Simulation summary

Formula & Symmetry & Case & Functional & Remark & Surface energy [J/m2] \\
\hline
monoclinic CaTe2O5(0 1 1) & P21/c, no. 14 & - & r2SCAN & - & 0.41 \\
triclinic lutetium bismuth ruthenium oxide Lu7Bi8RuO32(1 0 -1) & P1, no. 1 & - & r2SCAN & - & 0.72 \\
orthorhombic zirconium rhodium silicide ZrRhSi2(1 0 2) & Pnma, no. 62 & - & r2SCAN & - & 1.70 \\
Cu7Ag & P4/mmm & (110) surface & r2SCAN & - & 1.49 \\
fcc Pr & Fm-3m & (311) surface & r2SCAN & - & 0.92 \\
rhombohedral Zn15SnGe16O48(0001) & R3, no. 146 & - & r2SCAN & - & 0.28 \\
tetragonal Cu-Au compound Cu3Au4(1 0 3) & I4/mmm, no. 139 & - & RPBE & - & 0.77 \\
MgHg2Te3 & Cc & (33-1) surface & r2SCAN+rVV10 & - & 0.32 \\
cubic niobium chromium nitride Nb3Cr3N(3 3 1) & Fd-3m, no. 227 & no spin & PBEsol & - & 3.07 \\
tetragonal Nb-Zn-Ga compound NbZnGa2(1 1 1) & P4/mmm, no. 123 & - & r2SCAN+rVV10 & - & 0.91 \\
Ca35NbN12Te18 & P1 & (1-20) surface & r2SCAN+rVV10 & - & 0.73 \\
triclinic ScCd8Al7Sb8Te8(1 3 -4) & P1, no. 1 & - & r2SCAN & - & 0.42 \\
orthorhombic barium aluminum germanide Ba7Al4Ge9(1 3 1) & Fmm2, no. 42 & - & r2SCAN & - & 0.63 \\
monoclinic magnesium hafnium molybdenum oxide Mg16Hf7MoO32(1 1 -2) & C2/m, no. 12 & - & r2SCAN & - & 1.05 \\
Cu5Ga9Se16 & P-4m2 & (100) surface & r2SCAN & may be polar & 0.54 \\
monoclinic Ti-Ta-Mo compound Ti4TaMo(2 0 1) & C2/m, no. 12 & - & r2SCAN & - & 2.17 \\
hexagonal Nd-Pt-Ga compound NdPt3Ga2(11-21) & P6/mmm, no. 191 & - & r2SCAN & - & 1.30 \\
tetragonal ordered Mg0.5Zn0.5Se(1 1 3) & P-4m2, no. 115 & - & r2SCAN+rVV10 & - & 0.73 \\
B8 MgTe(11-24) & - & - & r2SCAN+rVV10 & - & 0.54 \\
Ca2ZrO4 & Pbca & (001) surface & r2SCAN & - & 0.99 \\
rhombohedral Rb6SBr4(12-32) & R-3c, no. 167 & - & r2SCAN+rVV10 & - & 0.23 \\
AgZn2AlO4 & I-42m & (112) surface & r2SCAN & - & 1.19 \\
triclinic magnesium mercury tin sulfide Mg8Hg3SnS12(1 1 -1) & P1, no. 1 & - & r2SCAN & - & 0.47 \\
monoclinic AsTe2(3 1 0) & C2/m, no. 12 & - & r2SCAN+D4 & - & 0.21 \\